Calculated properties

MACE-MPA-0 (machine-learned potential) predicts that intermetallic Ti5Ni3 [#229] has an E_form of -0.25 eV atom⁻¹.

HSE06 predicts that a neutral Pd interstitial in SrPd3Au2 [P6/mmm] (36-atom cell) has a DOS within ~0.4 eV of E_F of 0.332 states/eV per atom.